compound & space group & case & theory & magnetic moment [μB/atom] \\
\hline
NiAs$_2$O$_6$ & P$\bar{3}$1m, No. 162 & (0001) in-plane biaxial strain of +2%, no out-of-plane cell relaxation & LDA+U & 0.2 \\
LiSrEuPb$_3$ & Fmmm, No. 69 & - & PBE+U & 1.2 \\
Ni2Cu & I4/mmm & - & PBEsol & 0.3 \\
CaNi$_2$Ga$_3$ & Cmcm, No. 63 & - & PBE & 0.0 \\
VSSe & P$\bar{6}$m2, No. 187 & (0001) biaxial strain, ε = +2% & LDA (VWN) & 0.1 \\
MnFeC2O6 & R-3 & - & optB88-vdW+U & 0.1 \\
InCo$_3$BiS$_2$ & R$\bar{3}$m, No. 166 & (0001) biaxial strain, ε = -3% & PBE & 0.1 \\
MnFePtNi$_5$ & P4/mmm, No. 123 & - & PBEsol & 1.2 \\